| Formula | Symmetry | System | Functional | Remark | Lattice thermal conductivity κ_L at 200 K [W/mK] | Lattice thermal conductivity κ_L at 400 K [W/mK] | Lattice thermal conductivity κ_L at 600 K [W/mK] |
|---|---|---|---|---|---|---|---|
| 4H-SiC | P6_3mc, #186 | Sb-for-C substitution (SbC), 4H polytype, hexagonal (h) C site, neutral, 1 unpaired electron, 1e20 defects/cm³, averaged over directions | PBEsol (partly with r2SCAN force constants) + T-matrix and Boltzmann transport | the same calculation in r2SCAN missed its lab check; leaves out scattering by the defect's spin or reorientation; from a small supercell, whose images affect the defect strongly; sensitive to a small gap between the defect's levels | 171 | 101 | 75.2 |